Computed values

## OH-terminated m-ZrO2(-111) (4.5 bridging OH nm⁻²), Zr atom (in C6H17N2OZr; bonded to 2 N and O, and to 2 O of the surface) of the adsorbed product of the step O-Zr(NEtMe)3* + H2O → O-Zr(NEtMe)2(OH)* + HNEtMe (earlier: Zr(NEtMe)4 binds at O-H and loses NEtMe as HNEtMe), coverage 0.75 per nm²
r2SCAN ΔSCF on r2SCAN+rVV10 geometries results
remark: not checked against measurements; the product may have lower forms; less sure for a transition metal in a compound
core-level Zr 3d5/2 binding-energy shift (relative to Zr bonded to 4 N in gaseous Zr(NEtMe)4): 0.44 eV
initial-state part of the Zr 3d5/2 shift (relative to Zr bonded to 4 N in gaseous Zr(NEtMe)4): 1.11 eV
final-state (screening) part of the Zr 3d5/2 shift (relative to Zr bonded to 4 N in gaseous Zr(NEtMe)4): -0.67 eV